First-principles data

PBE predicts that a two-dimensional (2D) nanosheet of PdTaNbSe<sub>6</sub> (biaxially strained in plane by +2.4%) has a work function of 5.30 eV.

PBEsol predicts that a sheet of VGe2As (-0.5% biaxial strain in its plane) has a work function of 4.45 eV.

PBE gives a two-dimensional (2D) nanosheet of VSe<sub>2</sub> a work function of 5.00 eV.

PBE predicts that a sheet of TiMoS4 has a work function of 6.22 eV.

PBE predicts that a two-dimensional (2D) nanosheet of V<sub>2</sub>O<sub>2</sub>ClBr (remark: doubtful) has a work function of 5.02 eV.

PBEsol predicts that a two-dimensional (2D) nanosheet of NbSe<sub>2</sub> has a work function of 5.57 eV.

PBE+U predicts that a two-dimensional (2D) nanosheet of TiOCl has a work function of 5.15 eV.

PBE predicts that a two-dimensional (2D) nanosheet of TiReS<sub>4</sub> (biaxially strained in plane by +1.5%) has a work function of 5.87 eV.